Simulation summary

HfTa2Pd9 [I4/mmm]; r2SCAN; heat of formation: -0.60 eV atom⁻¹
BaSn2F6 [C2/c]; r2SCAN; C11: 31.2 GPa; C12: 29.9 GPa; C13: 16.7 GPa; C22: 67.9 GPa; C23: 19.7 GPa; C33: 65.6 GPa
TiRu4Si3 [Pmmm]; r2SCAN; V_zz at the Ti nucleus: -3.34 ×10²¹ V/m²; EFG asymmetry parameter η at the Ti site: 0.43; modulus of the titanium nuclear quadrupole coupling e²Qq/h: 19.9 MHz; position of the highest-frequency peak in the titanium NQR spectrum: 4.19 MHz
C12H8N2O6U [Cc]; r2SCAN+rVV10; occupation n_2p per N atom: 3.5; DOS-weighted average of E − E_VBM over occupied N 2p states: -3.80 eV; occupation n_1s per H atom: 0.7; DOS-weighted average of E − E_VBM over occupied H 1s states: -5.42 eV; occupation n_6d per U atom: 1.7; DOS-weighted average of E − E_VBM over occupied U 6d states: -3.44 eV
La2CuSnO6 [P21/m]; r2SCAN+U; largest local spin moment inside an integration sphere: 0.63 Bohr magnetons; mean spin-splitting energy over the uppermost 1 eV of the occupied bands: 0.011 eV; mean spin splitting ⟨ΔE_s⟩ of the empty bands (lowest 1 eV): 0.004 eV; energy difference E_non-AM − E_AM between the most stable non-altermagnetic and altermagnetic orders: 0.0 meV per magnetic atom
Sr2YMn2GaO7 [Ima2]; r2SCAN+U; formation energy relative to the convex hull: 43 meV per atom; ρ_calc: 5.06 g/cm³
Hf2MnNi3 [P63/mmc]; r2SCAN; heat of formation: -0.40 eV atom⁻¹
PdAu2F6 [P-1]; r2SCAN+rVV10 shifted to the HSE06 gap; refractive index n (λ → ∞): 2.28; electronic dielectric constant: 5.19; refractive index at 589 nm: 2.79; static electronic birefringence: 0.933; birefringence value (Δn) at λ = 589 nm: 1.744; direct absorption onset at α = 1 μm⁻¹: 1.99 eV
V2SeS3 [C2/m]; r2SCAN+rVV10; mean net atomic charge of V from Bader analysis: 1.53 e; mean net atomic charge of Se from Bader analysis: -0.61 e; mean net atomic charge of S from Bader analysis: -0.82 e
YNi4P2 [P42/mnm]; r2SCAN; mean Bader basin volume V_Bader of Y: 13.2 Å^3; mean Bader basin volume V_Bader of Ni: 11.3 Å^3; mean Bader basin volume V_Bader of P: 15.4 Å^3
SrCa2Cu6 [P6/mmm]; r2SCAN; mean Bader basin volume V_Bader of Sr: 18.6 Å^3; mean Bader basin volume V_Bader of Ca: 14.6 Å^3; mean Bader basin volume V_Bader of Cu: 22.3 Å^3
Pd3Au4Zn2 [C2/m]; r2SCAN; L*: 81; CIELAB a*: 1; b* value: 5; CIE 1976 a,b chroma: 5